{"compound": "Al₃In₂IrSc₃", "space_group": "P-62m", "method": "HSE06 hybrid DFT", "calculated band gap [eV]": 0.00}